Computed values

HSE06 on r2SCAN+rVV10 geometries run on an antiparallel bilayer of HfS2 in AbC AcB stacking, under a vertical pressure of 1 GPa, sites lettered from the bottom, anions in capitals (remark: not checked against measurements) finished: VBM at Γ relative to the vacuum level above = -6.974 eV, fraction of the VBM state localized on layer 1 from the bottom = 60 %, fraction of the VBM state localized on layer 2 from the bottom = 40 %, conduction band minimum at M relative to the top vacuum level = -4.941 eV, CBM weight on layer 1 from the bottom = 36 %, CBM weight on layer 2 from the bottom = 64 %